LiH3O2 in C2/m, no. 12, +1.5% biaxial strain in the (001) plane, other dimensions held; r2SCAN-L (remark: doubtful); hole conductivity effective mass (directional harmonic mean) 3.920 m_0
RuIn2 in P4/mmm; DFT (LDA); density of states within about 0.4 eV of the Fermi energy 0.493 states/eV per atom